## Ta2Nb2P3N [C2]
PET-MAD-S 1.6 (machine-learned potential) results
transverse acoustic velocity v_T in polycrystalline form: 3.729 km s⁻¹
elastic Debye temperature θ_D: 503.1 K

## FeCo2Pd5 [Pm]
MACE-MPA-0 (machine-learned potential) results
compression modulus: 170 GPa

## Li2TaNbO6 [Amm2]
DFT (PBE) results
length of lattice vector a: 5.674 Å
b lattice parameter: 6.634 Å
cell length c: 7.631 Å

## ordered Sc0.5Al0.5N [C2/m], (0 1 0)-oriented surface, slab thickness = 4.5 Å
PW91 results
IP: 3.82 eV